Calculated properties

When Te_{Se} (site 2 of 4) in Li₂ZnSnSe₄ [Pc, No. 7] (site fraction 1/16) is calculated with rSCAN (remark: doubtful: it includes the strain energy of another functional's geometry), the substitution energy is 0.66 eV.
When SrZn₂Sb₂O₈ [P3̄, No. 147] is calculated with HSE (remark: doubtful), the harmonic average of the effective mass of holes over crystal directions is 5.426 m_0.
When a neutral Al-on-Mg antisite (10-fold site) in BaMg8Al4 [I4/mmm] (52-atom cell) is calculated with HISS, the DOS within ~0.4 eV of E_F is 0.325 states/eV per atom.
When Cs3Au2Br [P4/mmm] is calculated with PET-OMat-S (machine-learned potential), the compression modulus is 11 GPa.
When Vac_{S}⁰ (site 7 of 7) in MgZn₇S₇Se [P3m1, No. 156] (48-atom host supercell, chemical potentials taken from the elemental phases) is calculated with GGA-PBEsol, the E_form is 3.81 eV.
When CsSnSb [P63mc] is calculated with SCAN+rVV10, the harmonic average of the effective mass of holes over crystal directions is 0.223 m_0.
When a neutral Ni-on-Co antisite in Co8NiB2Si4 [I-42m] (30-atom cell, from the pure elements) is calculated with GGA-PBEsol, the E_form is -0.03 eV.
We ran MACE-MPA-0 (machine-learned potential) on CuNb₂O₆ [P1̄, No. 2] (remark: not the ground state) and found that its formation energy per atom is -2.23 eV per atom.